Simulation summary

formula; space group; case; method; remark; result
AgNiAu₃Sn; R3m, rhombohedral; -; r2SCAN+rVV10; doubtful: the cell and its end members may not have kept one structure; formation energy referenced to the F-43m phases of AgNi₄Sn and AgAu₄Sn 26.36 meV atom⁻¹
barium orthostannate; Pbam, orthorhombic; -; r2SCAN; -; "softest optical mode frequency at q = 0 (negative if unstable) 66.40 cm⁻¹; Tr(κL)/3 at 300 K 5.218 W/m·K; direction-averaged lattice contribution to the thermal conductivity at 300 K with every element isotopically pure 5.238 W/m·K"
KRb2ScCl6; R-3; -; r2SCAN; doubtful; reciprocal of the direction-averaged inverse hole effective mass 5.817 m_e
ordered AuIn₀.₅Ga₀.₅S₂; I-4, tetragonal; -; r2SCAN; -; E_f -0.44 eV per atom
RhAl₃; P6₃/mmc, hexagonal; on the lattice of CoAl3; LDA; -; density of states within about 0.2 eV of the Fermi energy 0.196 states/eV per atom
Sr₃Sc₂O₅Se; P4/mmm, tetragonal; -; HSE06+BSE; -; n at 589 nm including e–h interaction 2.228
NbNiSi₂; P4/nmm, tetragonal; -; PET-OMat-S (machine-learned potential); without LO-TO splitting; ω_max(Γ) 373 cm⁻¹
Nb₃VMo₄; P4/mmm, tetragonal; -; PBEsol; -; "density of states within about 0.2 eV of the Fermi energy 0.609 states/eV per atom; arithmetic mean of the Voigt and Reuss shear moduli 80.57 GPa; E_Hill 216.8 GPa; C11 407.5 GPa; C12 144.8 GPa; C13 146.4 GPa"
fluorite-type lutetium dihydride; Fm-3m, cubic; +3% shear strain between [001] and [110]; HSE06; -; softest optical mode frequency at q = 0 (negative if unstable) 946.9 cm⁻¹
CsKZrF₆; P312, trigonal; -4.5% biaxial strain in the (10-10) plane; PBEsol; -; "energy relative to the unstrained structure 6.163 meV atom⁻¹; average in-plane normal stress (+ tensile, − compressive) -0.978 GPa"
ordered LaP₀.₅As₀.₅; R-3m, rhombohedral; -; HSE06; doubtful: it includes the strain energy of another functional's geometry; E_f -1.81 eV per atom
AlB2-type manganese diboride; P6/mmm, hexagonal; +1.12% shear strain between [0001] and [11-20]; r2SCAN; -; "density of states within about 0.4 eV of the Fermi energy 0.144 states/eV per atom; highest zone-center phonon frequency of the computed cell 904.6 cm⁻¹; energy relative to the unstrained structure 0.391 meV atom⁻¹; shear component of the stress tensor 1.412 GPa"